{"compound": "amorphous InGaZnO4 quenched at 3 K/ps", "system": "O atom (bonded to 1 In, 1 Ga and 2 Zn; to 1 In, 2 Ga and 1 Zn without the defect; 3.66 Å from the defect) at interstitial H (charge -1; as a hydroxyl; nearest metals Ga at 2.4 Å, In at 2.5 Å, Zn at 2.6 Å, In at 2.6 Å and Ga at 3.5 Å)", "method": "HSE06 on r²SCAN geometries", "remark": "such values missed their lab check; a learned potential made the glass; metals trap two of the electrons, and in HSE06 such forms are almost never as stable as charge +1; includes a lasting rearrangement of the glass", "C_Q(¹⁷O) [MHz]": -3.91}